Calculated properties

PBE+U run on orthorhombic RbCdFeF6 (Imma, orthorhombic) finished: net magnetic moment μ = 0.00 μB per atom
DFT (PBE) run on cubic PtZr (Pm-3m, cubic) finished: ΔHf = -0.92 eV atom⁻¹ [experiment: PtZr (Cmcm): formation enthalpy -190 kJ/mol]
DFT (PBE) run on trigonal CdZnS2 (P3m1, trigonal) (remark: without LO-TO splitting) finished: top zone-centre optical mode = 309 1/cm
DFT (PBEsol) run on tetragonal Al3PAs2 (I-4m2, tetragonal) finished: a = 3.966 Å, c = 16.81 Å, density = 3.287 g/cm³, average nearest-neighbor distance ⟨dNN⟩ = 2.419 Å